First-principles data

crystal; system; method; remark; result
SiO2 (amorphous, Si-CH3 coverage 4.1 nm⁻²); etch step (*O)3Si(CH3) + H2O(g) → (*O)3Si(OH) + CH4(g) (H2O replacing CH3), Si center with bond distances of 1.61, 1.64 and 1.66 Å to O and 1.84 Å to C before reaction, 1.84 Å bond cleaved, 1.45 nm² simulation cell; RPBE//r2SCAN+rVV10; "not checked against measurements; may include the release of crowding strain; one patch of a glass that a learned potential made; one site of one small amorphous model"; "overall reaction energy (isolated reactants to isolated products) -1.19 eV; final-state energy relative to the separated reactants (products still adsorbed) -1.13 eV; E_des of the gaseous product -0.06 eV"
bond scission in adsorbed CHCCHC to give 2 CHC* on Ir(211); -; optB88-vdW//rev-vdW-DF2; not checked against measurements; reaction energy relative to isolated adsorbed species, without coadsorbate interactions -0.88 eV
splitting of CH2C(O)CHC(C)O* into co-products CH2C(CH)O* and CCO* on the (10-11) face of ruthenium; -; r2SCAN+rVV10//rev-vdW-DF2; not checked against measurements; reaction energy relative to isolated adsorbed species, without coadsorbate interactions 0.18 eV
amorphous HfO2 film surface with an areal OH density of 6.7/nm²; "reaction O-H* + Hf(MeCp)2Me(OMe) → O-Hf(MeCp)2Me* + MeOH (Hf(MeCp)2Me(OMe) = methoxo(methyl)bis(methylcyclopentadienyl)hafnium) at a full inhibitor layer of butanethiol (bound by BuSH + OH* → C4H9S* + H2O; 3.3 per nm²), A = 1.19 nm² per cell"; HSE06-D3(BJ)//r2SCAN+rVV10; "not checked against measurements; a surface atom is drawn up, over an unknown barrier; one patch of a glass that a learned potential made; other bonds change too; the separated products may be too high"; overall reaction energy, separated reactants to separated products 0.37 eV
the reaction CH3CH2CH2* → CH3CH2CH* + H* on Ni(111); -; optB88-vdW//rev-vdW-DF2; not checked against measurements; reaction energy relative to isolated adsorbed species, without coadsorbate interactions -0.26 eV
Si(100)-(2×1) with H-Si-Si-H surface dimers (one H per dimer atom); reaction RuO4 → RuO3* + O* (with further changes of bonds, opening one of the surface's Si-Si bonds, with one of its O inserted into a bond of the surface), A = 1.18 nm² per cell; r2SCAN+rVV10; "not checked against measurements; other bonds change too; the path was followed in a higher electronic state"; ΔEr for forming the adsorbed products from the non-interacting reactants -4.41 eV
the reaction MoOF4* + Si* → MoOF3* + SiF* on Mo(110); -; rev-vdW-DF2; this method puts whole depositions too far uphill; reaction energy relative to isolated adsorbed species, without coadsorbate interactions -0.81 eV
CH3C(CH3)NC(CH3)N(a) → CH3C(CH3)N(a) + CH3CN(a), CoSi(100), Co/Si termination; -; rev-vdW-DF2; not checked against measurements; reaction energy relative to isolated adsorbed species, without coadsorbate interactions -0.34 eV
reaction Mo(N(CH3)2)4(NH)* → Mo(N(CH3)2)4* + NH* on Mo/N-terminated β-Mo2N(001); -; optB88-vdW//rev-vdW-DF2; this method puts whole depositions too far uphill; reaction energy relative to isolated adsorbed species, without coadsorbate interactions 0.32 eV
the reaction CHCHCHCHCH* → CHCHCH* + C2H2* on Si-terminated CoSi2(111); -; optB88-vdW//rev-vdW-DF2; not checked against measurements; reaction energy relative to isolated adsorbed species, without coadsorbate interactions -0.11 eV
CH3CNHC* → CH3CNC* + H* on Rh(111); -; r2SCAN+rVV10//rev-vdW-DF2; "not checked against measurements; the slab's lower magnetic state isn't used"; reaction energy relative to isolated adsorbed species, without coadsorbate interactions 0.01 eV
β-Si3N4(0001) with 6.0 OH and 6.0 NH per nm²; reaction O-H* + HfCp(NMe2)3 → O-Hf(C5H5)(NMe2)2* + HNMe2 (HfCp(NMe2)3 = (cyclopentadienyl)tris(dimethylamido)hafnium), 1.50 nm² cell; r2SCAN+rVV10; "not checked against measurements; the slab has a lower form"; overall reaction energy, separated reactants to separated products -1.55 eV